{"compound": "gaseous IrOCl4", "system": "name: tetrachlorooxoiridium", "method": "ωB97X-D3(BJ)", "largest Cl–Ir–O bond angle [degrees]": 116}